According to DFT-r2SCAN, Ni3Ga2Al2 (R-3m) has a width of the photon-energy range with hyperbolic dispersion of 0.00 eV and an average interband contribution to Im(ε) in the 800–2500 nm range of 28.
According to DFT-r2SCAN, LaNiAsO (P4/nmm) has an electric field gradient V_zz at La of 6.43 ×10²¹ V/m², a η_Q(La) of 0.00, a magnitude of C_Q(La) of 32.0 MHz, a highest nuclear quadrupole resonance frequency of lanthanum of 6.86 MHz, an electric field gradient V_zz at Ni of 1.18 ×10²¹ V/m² and a η_Q(Ni) of 0.00.